r²SCAN predicts that an O atom (bonded to 1 In, 1 Ga and 1 Zn; 2.86 Å from the defect) at an O vacancy holding one H (charge +1; as H on metal; the missing O was bonded to 2 Ga and 1 Zn; nearest metals Ga at 1.7 Å, Zn at 1.8 Å, Ga at 2.1 Å, Zn at 3.6 Å and In at 3.6 Å) in a-InGaZnO$_{4}$ cooled at a rate of 3 × 10¹² K/s (remark: such values missed their lab check; a learned potential made the glass; includes a lasting rearrangement of the glass) has a NQCC C_Q for ¹⁷O of 5.25 MHz and an electric field gradient asymmetry parameter of 0.15.